[rev-vdW-DF2] sublimation Zn2(S2CNEt2)4(s) → Zn2(S2CNEt2)4(g), molecular solid, P21/c, 2 f.u. per primitive cell (remark: this method missed its lab check on differences between like compounds): change in zero-point energy on sublimation = -6.7 kJ/mol